a B1 lead monosulfide(001) slab (6.0 Å film) was studied in DFT-PBEsol, where its ionization potential equals 4.57 eV. In the lab, PbS (Fm-3m) shows an ionisation energy of 5 eV (photoemission threshold).
Within DFT (LDA), an ordered Ge0.8Si0.2(100) slab (C2/m, no. 12) (5.7 Å film, hydrogen-capped) (remark: doubtful: the cell's symmetry or starting geometry may have kept it from a lower structure) is found to have an ionization potential of 5.01 eV.
Within DFT-PBEsol, the (110) surface of YSc3InN5 (I4mm) (4.6 Å film) is found to have an ionization potential of 3.30 eV.
A two-dimensional structure of InSbSeTe2 was studied in DFT-PBEsol (remark: doubtful), where its ionization potential equals 5.44 eV.